Compound & Symmetry & System & Functional & Average DOS within approximately ±0.2 eV of the Fermi level [states/eV per atom] \\
\hline
rhombohedral ZrTi$_{2}$Ni$_{9}$ (0001) & R$\bar{3}$m & 12.5 Å slab & r2SCAN meta-GGA & 0.617 \\